{"formula": "trigonal C1 Mn1 S1 V1", "sg": "P3m1, no. 156", "case": "+2.4% biaxial strain in the (0001) plane, other dimensions held", "xc": "DFT (PBE)", "calculated bandgap [eV]": 0.00}